- GaN [F-43m], silicon replacing gallium at the intrinsic stacking fault on the (111) plane, charge +1: r²SCAN net atomic charge of Si from Bader analysis, site nearest the fault plane 3.14 e, nearest-neighbor distance of Si on the site nearest the fault plane 1.783 Å, QTAIM charge of Si at a site remote from the fault 3.13 e, distance between Si and its closest neighboring atom, far from the fault 1.782 Å
- β-Si3N4(0001) (6.0 NH2/nm², 6.0 NH/nm²), surface Si atom (bonded to 4 N; 1.4 Å below the surface's top heavy atom; one of 9 alike): r2SCAN on r2SCAN+rVV10 geometries Bader atomic charge q(Si) in the electronic ground state 3.09 e, Bader charge of Si with the core hole (hole charge included) 3.10 e
- bare non-crystalline InGaZnO4, Si atom (in H8NSi3; bonded to 3 H and N; Si-N 1.77 Å) of reacted trisilylamine (split into H8NSi3 (on O and Zn) and H (on Ga)), coverage 0.86 per nm²: r2SCAN on r2SCAN+rVV10 geometries (remark: one small patch, and a learned potential made the glass; other products may be lower) Bader atomic charge q(Si) in the electronic ground state 2.72 e, Bader charge of Si with the core hole (hole charge included) 1.95 e, increase in the adsorbate's Bader electron population with the core hole (an overestimate of the charge transfer) 0.18
- bare Si(100), with buckled dimers (p(2×2)), surface Si atom (bonded to 3 Si, and to O of the adsorbate; 0.3 Å below the adsorbate-free surface's top heavy atom) beside reacted SiMe3(OH) (split into C3H9Si (on Si) and OH (on Si)), coverage 0.85 per nm²: r2SCAN on r2SCAN+rVV10 geometries (remark: other products may be lower) Bader atomic charge q(Si) in the electronic ground state 0.91 e, Bader charge of Si with the core hole (hole charge included) -0.23 e
- Si_i in amorphous Ti47N33O20, relaxed from the largest voids, mean over sites: r²SCAN (remark: a learned potential made the glass) QB(Si), relaxed site 1.72 e, Si Bader volume at the local minimum 10.2 Å³, m_Si at the local minimum 0.0 μB, nearest-neighbor distance of Si in the relaxed structure 1.70 Å
- 4H-SiC [P63mc], N on C's site next to interstitial N, 4H polytype, charge 0, on the C site with 4 Si at 1.88 to 1.90 Å, atom: Si with 1 N at 1.69 Å and 3 C at 1.85 to 1.88 Å, 1.7 Å from the defect: r²SCAN ground-state q_Bader(Si) 2.83 e, change in Si Bader charge relative to the perfect crystal 0.10 e
- SiO2 (amorphous, 4.1 surface OH per nm²), Si atom (in SiH2; bonded to 2 H, and to 2 O of the surface) of the adsorbed product of the step O-H* + O-SiH2I* → (O)2SiH2* + HI (earlier: SiH2I2 binds at O-H and loses I as HI), coverage 0.69 per nm²: r2SCAN on r2SCAN+rVV10 geometries (remark: one small patch, and a learned potential made the glass; the surface is metastable, as it has a lower form; the product may have lower forms) Bader atomic charge q(Si) in the electronic ground state 2.96 e, Bader charge of Si with the core hole (hole charge included) 2.61 e, increase in the adsorbate's Bader electron population with the core hole (an overestimate of the charge transfer) 0.42
- bare CoSi2(111) slab whose topmost trilayer is Si–Co–Si, Si atom (bonded to 2 H and 2 N) of intact adsorbed SiH2(NHtBu)2, coverage 0.91 per nm²: r2SCAN on r2SCAN+rVV10 geometries (remark: at best metastable, as a reacted form is lower) Bader atomic charge q(Si) in the electronic ground state 2.81 e, Bader charge of Si with the core hole (hole charge included) 2.22 e, increase in the adsorbate's Bader electron population with the core hole (an overestimate of the charge transfer) 0.43
- clean NiSi(010) (Pnma setting, b the shortest axis), surface Si atom (bonded to 4 Ni and Si, and to Si of the adsorbate; 0.1 Å above the adsorbate-free surface's top heavy atom; one of 2 alike) beside reacted SiI4 (split into I2Si (on Ni and Si) and 2 × I (on Ni and Si)), coverage 0.89 per nm²: r2SCAN on r2SCAN+rVV10 geometries (remark: the thin slab distorts; the surface is metastable, as it has a lower form; other products may be lower) Bader atomic charge q(Si) in the electronic ground state 0.48 e, Bader charge of Si with the core hole (hole charge included) -0.65 e
- RuAl [Pm-3m], Si occupying the Al site at the (110) glide plane, sheared to the top of the [001] slip barrier,: r²SCAN (remark: this method probably overstates the magnetism) net atomic charge of Si from Bader analysis, site nearest the fault plane 0.70 e, nearest-neighbor distance of Si on the site nearest the fault plane 2.357 Å, QTAIM charge of Si at a site remote from the fault 0.59 e, distance between Si and its closest neighboring atom, far from the fault 2.515 Å
- bare Cu(111) surface, Si atom (bonded to 3 H, and to 3 Cu of the surface) of intact adsorbed Si2H6, coverage 1.14 per nm²: r2SCAN on r2SCAN+rVV10 geometries (remark: partly dissociated, with a bond stretched by over 18%; at best metastable, as a reacted form is lower) Bader atomic charge q(Si) in the electronic ground state 1.74 e, Bader charge of Si with the core hole (hole charge included) 0.64 e, increase in the adsorbate's Bader electron population with the core hole (an overestimate of the charge transfer) 1.07
- Al2O3 (amorphous, 7.2 surface OH per nm²), Si atom (bonded to 3 H and N) of intact adsorbed SiH3(NEt2), coverage 0.90 per nm²: r2SCAN on r2SCAN+rVV10 geometries (remark: one small patch, and a learned potential made the glass; the surface is metastable, as it has a lower form) Bader atomic charge q(Si) in the electronic ground state 2.73 e, Bader charge of Si with the core hole (hole charge included) 2.00 e, increase in the adsorbate's Bader electron population with the core hole (an overestimate of the charge transfer) 0.13
- p(2×1)-O/Mo(110) (0.5 ML, threefold hollow), Si atom (in ClH2Si; bonded to 2 H and Cl, and to O of the surface) of reacted SiH2Cl2 (split into ClH2Si (on O) and Cl (on Mo)), coverage 0.89 per nm²: r2SCAN on r2SCAN+rVV10 geometries (remark: other products may be lower) Bader atomic charge q(Si) in the electronic ground state 2.83 e, Bader charge of Si with the core hole (hole charge included) 2.21 e, increase in the adsorbate's Bader electron population with the core hole (an overestimate of the charge transfer) 0.57
- bare W(110) surface, Si atom (in C2H6Si; bonded to 2 C, and to 3 W of the surface) of the adsorbed product of the step SiMe3* → SiMe2* + Me* (earlier: SiMe3(NMe2) dissociates at its bond to NMe2), coverage 0.88 per nm²: r2SCAN on r2SCAN+rVV10 geometries (remark: the product may have lower forms) Bader atomic charge q(Si) in the electronic ground state 1.04 e, Bader charge of Si with the core hole (hole charge included) 0.24 e, increase in the adsorbate's Bader electron population with the core hole (an overestimate of the charge transfer) 1.20
- Si2N2O [Cmc2_1], V_N defect, charge +1, atom: Si with 1 O at 1.61 Å and 2 N at 1.71 to 1.72 Å, 1.7 Å from the defect: r²SCAN (remark: the vacancy's electrons may be shared out unevenly) ground-state q_Bader(Si) 2.46 e, change in Si Bader charge relative to the perfect crystal -0.67 e
- zinc blende SiGe [F-43m], Ta_Si defect, an ordered alloy, charge +1, atom: Si with 4 Ge at 2.42 to 3.11 Å and 1 Ta at 2.48 Å, 2.5 Å from the defect: r²SCAN (remark: leaves out electrons in basins with no nucleus) ground-state q_Bader(Si) -0.02 e, change in Si Bader charge relative to the perfect crystal -0.37 e